Ti2CuGe (space group P4/mmm, no. 123) / HSE / bulk modulus B: 140 GPa
ZrAuCuIn (space group F-43m, no. 216) / GGA-PBEsol / bulk modulus B: 138 GPa
La2Zr2O5Te2 (space group I4/mmm, no. 139) / MACE-MPA-0+D3(BJ) (machine-learned potential) (remark: doubtful: it relaxed to a cell whose proportions differ from the given one's by over 8%) / bulk modulus B: 100 GPa
Cd4SSeTe2 (space group P3m1, no. 156) / Stillinger-Weber (force field) / bulk modulus B: 48 GPa
Cs2RbNbSe3Te (space group Cm, no. 8) / MACE-MPA-0 (machine-learned potential) / bulk modulus B: 13 GPa
K4PtP2S8 (space group P-1, no. 2) / B3LYP / bulk modulus B: 11 GPa
RbIrSe2 (space group R-3m, no. 166) / PET-OMAD-S (machine-learned potential) / bulk modulus B: 66 GPa
Mn2AlPd9 (space group P-3m1) / MACE-MPA-0 (machine-learned potential) / bulk modulus B: 143 GPa